DFT results

When a pair made of Y on the La site and Ge on the La site (YLa–GeLa) in hexagonal La2O3 (charge 0, spin 1/2, about Cs symmetry, nucleus: O with 1 Ge at 1.92 Å, 2 La at 2.47 Å and 1 Y at 2.51 Å, 1.92 Å from the atom with the most spin) is calculated with DFT-HSE06 (remark: this charge is never the stable one), the p-orbital spin population in the atom's PAW sphere is 0.105 electrons.

When the reaction HfCp(NH)Cl* → HfCpNCl* + H* on Hf/N-terminated HfN(100) is calculated with harmonic transition-state theory on optB88-vdW//rev-vdW-DF2 (remark: the same calculation in rev-vdW-DF2 missed its lab check on barriers; the barrier may be too low, as DFT didn't follow the whole path), the decadic logarithm of the forward rate coefficient in s⁻¹ at 200 °C is -2.1, the decadic logarithm of the forward rate coefficient in s⁻¹ at 300 °C is 0.5, the decadic logarithm of the forward rate coefficient in s⁻¹ at 400 °C is 2.4 and the log10 of the reverse rate constant in s⁻¹ at 300 °C, per site at unit coverages is 2.3.